Calculated properties

## ScAl (Pm-3m), In migration by the vacancy mechanism, starting from In on Sc's site and a vacancy of Sc, whose lowest pair has In moved to Al's site, rich limits set by the pure elements or spontaneous vacancies, ignoring other compounds
RPBE on r²SCAN geometries results
remark: the same calculation in r2SCAN missed its lab check; the whole cell distorts, so it may depend on the cell's size; an upper bound; diffusion in real samples may be far faster
activation energy of diffusion with equilibrium vacancies, Sc-rich: 2.18 eV
activation energy of diffusion with equilibrium vacancies, Al-rich: 1.31 eV

## diamond cubic Si (Fd-3m), C on Si's site next to interstitial N, net spin 1 μB at charge 0 and 0 μB at charge -1
DD-r²SCAN results
remark: such values missed their lab check
emission FWHM at 0 K for hole capture in charge state -1: 0.17 eV

## the reaction AlH3(N(CH3)3)* → AlH3* + N(CH3)3* on Al-terminated Al3Ti(110) precovered with 6.4 I per nm², 1.4 nm² cell
r²SCAN+rVV10//rev-vdW-DF2 results
remark: the same calculation in rev-vdW-DF2 missed its lab check on clean surfaces' barriers; the layer has a lower arrangement that the search missed; only an estimate, as no saddle converged; it binds differently on the clean surface
ΔETS relative to the clean surface (gas-phase reference for both): 0.66 eV

## ZnInGaO₄ (R3m), sodium dopant on an indium site (Na_In), ordered cell, neutral defect
DFT (PBEsol) results
separation between sodium and its 6th closest neighboring oxygen atom: 2.41 angstrom
k_stretch(Na–O) for the 6th nearest O: 0.5 eV/Å²

## α-cristobalite SiO₂(101) surface with 4.9 single silanol groups/nm², reaction Si-O-H* + Ti(OMe)4 → Si-O-Ti(OMe)3* + MeOH (next cycle's ligand exchange; following O-H* + SiCl4 → O-SiCl3* + HCl and then O-SiCl3* + H2O → O-SiCl2(OH)* + HCl and then O-SiCl2(OH)* + H2O → O-SiCl(OH)2* + HCl and then O-SiCl(OH)2* + H2O → O-Si(OH)3* + HCl; the grafted Si is bonded to one O of the surface), 1.63 nm² surface cell
HSE06-D3(BJ)//r²SCAN+rVV10 results
calculated thin-slab band gap including surface states before the reaction: 7.65 eV
vacuum-aligned highest occupied eigenvalue of the initial slab: -8.90 eV
E_LUMO of the slab vs. vacuum (before the step): -1.25 eV
calculated transition-state bandgap of the thin slab with surface states included: 5.62 eV
calculated thin-slab band gap with surface states for the product surface after any gaseous product has desorbed: 5.75 eV
vacuum-aligned highest occupied eigenvalue of the slab in the final state without any gas-phase product: -7.81 eV

## lone B ad-atom on Au(100)
DFT (PBEsol) results
remark: not checked against measurements
ΔE_ads from the free atom (negative = exothermic): -6.087 eV

## reaction HfH(cyclo[CCHCHCHCH])Cl* → HfH(cyclo[CCHCHCHCH])* + Cl* on Hf/N-terminated HfN(100)
optB88-vdW//rev-vdW-DF2 results
remark: the same calculation in rev-vdW-DF2 missed its lab check
activation barrier relative to the adsorbed reactant: 1.01 eV

## Si₃H₈* dissociation to SiH₃SiH₂SiH₂* + H* on the Co/Si termination of CoSi(100), Cp-precovered at 1.9 nm⁻², 1.56 nm² surface supercell
RPBE//rev-vdW-DF2 results
remark: an adsorbate has partly split; an adsorbed state may be short-lived; it may split as it lands
activation barrier relative to the adsorbed reactant: 0.25 eV

## the gas-phase protolysis Al(C2H5)3 + CH3CH2OH → Al(CH3CH2O)(C2H5)2 + C2H6
PBE0-D3(BJ)//ωB97X-D3(BJ) results
remark: the same calculation in ωB97M-V missed its lab check on activation energies
singlet TS enthalpy relative to isolated reactants (T = 298 K): -34.6 kJ mol⁻¹

## the aqueous cleavage of the In-As bond of In(OH)2(H2O)-AsH2 (a cluster model of InAs) by water, 2 further explicit waters, in pure water, hydrolysis
r²SCAN-D4/SMD//B3LYP-D4 results
remark: this method missed its lab check; the change with temperature is unreliable; the metal has fewer neighbors than in many solids, so may react far more easily than its film; the metal may hold too few waters; ωB97M-V's barriers on metals are below measured ones
log10(k_Eyring/s⁻¹) per bond at 80 °C in pure water: -1.1
log10(k_Eyring/s⁻¹) per bond at 160 °C in pure water: 0.3

## InN(0001)-(2×2)-In_ad, clean surface, reaction B(C2H5)3(g) → B(C2H5)2* + C2H5* (dissociative adsorption; B(C2H5)2 goes to the In adatom and C2H5 to the In rest atom) at an adatom and the nearest rest atom (bare In and bare In), surface cell area 1.30 nm²
RPBE//r²SCAN+rVV10 results
remark: r2SCAN+rVV10 missed its lab check on barriers; its electronic state is in doubt; the path was followed in a higher electronic state
apparent barrier referenced to separated reactants: 1.86 eV

## Ge(110) with a monolayer of H (one on each outermost Ge atom), etch step (*Ge)(*GeH)2GeBr + HBr(g) → (*GeH)2GeBr2 + *GeH (HBr breaking the Ge-Ge back bond), 1.36 nm² supercell
HSE06-D3(BJ)//r²SCAN+rVV10 results
remark: not checked against measurements
E_ads = E(surface + reactant) − E(surface) − E(reactant): -0.27 eV
reaction energy from separated reactants to product: -0.19 eV

## cubic Sc2O3 (Ia-3), N on O's site next to a vacancy of Sc, charge +2, on the Sc site with 6 O at 2.08 to 2.16 Å, atom: O with 1 N at 1.27 Å and 3 Sc at 2.33 to 2.53 Å, 1.3 Å from the defect
PBEsol ΔSCF on r²SCAN geometries results
remark: such values missed their lab check; less sure, as charge may have moved towards the hole
ΔEB(O 1s) relative to the perfect crystal: 3.97 eV

## 4H-SiC, palladium dopant on a carbon site (Pd_C), 4H, C(h) site, neutral defect, directionally averaged
PBEsol (partly with r²SCAN force constants) + T-matrix and Boltzmann transport results
remark: the same calculation in r2SCAN missed its lab check; from a small supercell, whose images affect the defect strongly
κ_lat(300 K) at a defect concentration of 1×10¹⁷ cm⁻³: 419 W/(m·K)
κL at 300 K with 1 × 10¹⁸ defects/cm³: 384 W/(m·K)
lattice thermal conductivity (LTC) with 1 × 10^19 defects/cm^3 at T = 300 K: 278 W/(m·K)
κph (T = 300 K, N_def = 1 × 10²⁰ cm⁻³): 124 W/(m·K)

## monoclinic (P21/c) Hf0.5Zr0.5O2 with Sr on 6.25% of the cation sites and compensating vacancies on 3.12% of the O sites, clamped to the polar phase's (111) plane at 0% biaxial strain, in its own lowest orientation, one quasi-random Hf15Zr15Sr2O62 cell
r2SCAN meta-GGA results
remark: not checked against measurements; the monoclinic phase is strongly distorted
energy difference from the polar Pca2_1 film, E − E_film(Pca2_1): 43.9 meV per formula unit

## bare (11̄02) surface of α-Al₂O₃, etch step (*Cl)2(*O)2AlCl → the surface without it + AlCl3(g) (AlCl3 leaving; once the site has reacted with 3 HCl), 1.22 nm² supercell
HSE06-D3(BJ)//r²SCAN+rVV10 results
remark: not checked against measurements; a lower path may exist; other bonds change too; the products lie above the transition state; the saddle covers only part of the step
effective barrier (largest energy rise from an earlier to a later state along the pathway, including desorption): 3.13 eV